First-principles data

Within DFT-HSE06, CrSbO4 (chromium antimonate) (Cmmm) is found to have an electronic permittivity of 4.40, a refractive index of 2.10, a birefringence of 0.170, a reflectance below the gap of 0.126 and an electronic polarisability of 8.22 Å³ per formula unit.